DFT results

With r²SCAN, we obtain for a (010)-oriented As$_{3}$GeInZn surface in Cm, monoclinic (4.1 Å thick film) a surface energy per unit area of 0.49 J/m^2.
With r²SCAN, we obtain for the (100) surface of AuCu2NiSn2 in C2/m (19.5 Å film) a surface energy per unit area of 0.89 J/m^2.
With r2SCAN+SOC, we obtain for a neutral Ti vacancy (site 2 of 4) in Ti3NbC2N2 in Pm (32-atom cell, from the pure elements) a ΔE$_{f}$ of 4.40 eV.
With PBEsol, we obtain for the (001) surface of BiSO3F in P21/m (12.9 Å film) an EA of 3.70 eV.